First-principles data

Crystal; Symmetry; Case; Theory; Remark; Calculated lowest direct bandgap [eV]
PoSbBr; P3m1, #156; atomically thin sheet, layer number N = 1; HSE06+D3(BJ); -; 2.073
Sr2SeBr2; R-3m, #166; atomically thin sheet, layer number N = 1; HSE06+D3; -; 4.886
yttrium silver selenide YAgSe2; P-3m1, #164; -; optB86b-vdW; -; 1.507
cubic NaO3Cl; -; (110) slab, 9.3 Å thick; HSE06 hybrid DFT; -; 6.550
calcium lanthanum bismuth oxide Ca2LaBiO6; R-3, #148; (11-20) slab, 9.0 Å thick; HSE06 hybrid DFT; -; 3.123
calcium zinc arsenide Ca3Zn2As4; C2/m, #12; (010) slab, 6.2 Å thick; HSE06 hybrid DFT; doubtful: the gap is so narrow that the bands may be crossed or inverted; 0.166
GeSi4; I41/amd; (001) surface, 13.7 Å film, hydrogen-capped; DFT (PBEsol); -; 0.787
CuScOS; P4/nmm, #129; (100) slab, 14.4 Å thick; HSE06 hybrid DFT; doubtful: the cells may differ in a second way, such as a distortion that only some of them made, so their differences needn't come from the stated change; 2.696